Computed values

Calculations on copper substituting for aluminum (CuAl) in corundum (Al2O3) (total magnetic moment 2 μB for q = 0 and 1 μB for q = -1) with DD-r2SCAN yield a generalized coordinate change ΔQ, charge states 0/-1 of 1.49 amu^½ Å and a max. atomic displacement, 0/-1 of 0.12 angstrom.

With HISS, we obtain for a pair made of the carbon interstitial and a substitutional tellurium atom (C_i–Te_Si) in c-Si (total magnetic moment 0 μB for q = +2 and 1 μB for q = +1) a generalized coordinate change ΔQ, charge states +2/+1 of 5.97 amu^½ Å and a max. atomic displacement, +2/+1 of 0.59 angstrom.